r2SCAN predicts that tetragonal CuWO3 (space group P-4, No. 81) has a volume per atom of 14 A^3/atom.
HSE06 predicts that In4Sn3O12 (space group R3) has a calculated E_g (direct) of 2.64 eV. Experiment gives In4Sn3O12 (R-3) an optical gap of 3.5 eV (rough estimate from transmission spectrum, degenerate n-type sputtered film, optical transmission).
r2SCAN gives trigonal CuZn3O3 (space group P3m1, No. 156) a net magnetization of 0.0 Bohr magnetons per atom.
r²SCAN+U+rVV10 gives triclinic NiW2O7 (space group P-1, No. 2) an E_f of -2.0 eV atom⁻¹.
r2SCAN gives FeNiSi (space group P63/mmc) a largest atom-resolved magnetic moment of 2.54 μ_B, a net magnetization of 0.00 T, an absolute spin polarisation at the Fermi level of 0.00 % and a min(E_non-FM) − E_FM of -40.8 meV per magnetic atom.
r2SCAN predicts that orthorhombic Sr3Au2O4 (space group Pnnm, No. 58) has an E_f of -2.0 eV atom⁻¹.
r²SCAN+rVV10 gives monoclinic VOSe (space group P2_1/m, No. 11) an E_f of -1.6 eV atom⁻¹.
r2SCAN gives trigonal Ni2CuC2 (space group P-3m1, No. 164) a crystal density of 6.63 g/cm³, an energy relative to competing phases of 21 meV/atom, a cohesion energy of 5.66 eV atom⁻¹ and an electronic density of states at the Fermi level N(E_F) of 0.53 per eV per atom.
r²SCAN+U gives triclinic MnFeF6 (space group P1, No. 1) a largest atom-resolved magnetic moment of 4.07 μ_B, a net magnetization of 0.46 T and a min(E_non-FM) − E_FM of -52 meV per magnetic atom.
r2SCAN predicts that orthorhombic CuBSeS (space group I2_12_12_1, No. 24) has a net magnetization of 0.0 Bohr magnetons per atom.
r2SCAN predicts that hexagonal La2YCuO5 (space group P-6m2, No. 187) has a volume per atom of 17 A^3/atom.
r²SCAN+U predicts that monoclinic SrLaMnSbO6 (space group Pc, No. 7) has a shear elastic modulus of 64 GPa and a Young's modulus of 167 GPa.